Simulation summary

With GW (G₀W₀@PBE), we obtain for ordered AlP0.5As0.5 (P-4m2) a calculated E_gap of 1.9 eV.

With MACE-MPA-0 (machine-learned potential), we obtain for the (010) facet of CdZn2Se3 (Imm2) (12.5 Å film) a surface formation energy of 0.3 J/m².

Calculations on a neutral Se self-interstitial (Se_i) in gray selenium (Se) (27-atom cell, from the pure elements) with LDA (remark: doubtful: it includes the strain energy of another functional's geometry) yield a ΔE_f of 2.3 eV.

Calculations on the (11-20) facet of 4H-ZnS (9.6 Å film) with GGA-PBE yield an average nearest-neighbor distance ⟨d_NN⟩ of 2.307 Å, an extent of the slab's atomic coordinates along the surface normal of 7.984 Å and a shortest interatomic distance of 2.261 Å.

With r²SCAN, we obtain for S replacing Cl (SCl) (next to 2 Li and 4 Na) in Na4Li2MnCl8 (I4/mmm) (1 in 16) (remark: doubtful: the moment doesn't fit the electron count, so bands are partly filled on this k-mesh) a cell spin magnetic moment of 10.33 μ_B and a maximum local spin moment of 4.335 μ_B.

With LDA, we obtain for a neutral H interstitial in SnSi4C5 (P3m1) (40-atom cell, from the pure elements) (remark: doubtful: it includes the strain energy of another functional's geometry) a ΔE_f of 1.7 eV.

Calculations on Ga replacing Cd (GaCd) in Pb2CdS2Se (P3m1) (1 in 4) with GGA-PBE yield a cell parameter a of 4.156 Å, a lattice constant c of 10.23 Å, an average bond length at the dopant site (6 nearest neighbors) of 2.798 Å and a volume change per atom of -0.728 %.

Calculations on the (100) surface of ZrGeTe (P4/nmm) (3.9 Å film) with LAK (remark: doubtful: it includes the strain energy of another functional's geometry) yield a surface formation energy of 0.6 J/m².

Calculations on a sheet of PbI2 with LDA yield an electron affinity of 4.0 eV.

Calculations on the (001) surface of TiNiSi (P4/nmm) (6.2 Å film) with GGA-PBEsol (remark: doubtful) yield a DOS near E_F (about ±0.2 eV) of 0.523 states/eV per atom.

With GGA-PBE, we obtain for ordered Sn0.5Si0.5HfO4 (P2) an average volume per atom of 11 Å³/atom.

Calculations on the (100) facet of Ga3As2P (I-4m2) (8.0 Å film) with r²SCAN+rVV10 yield a VBM depth below vacuum of 5.3 eV.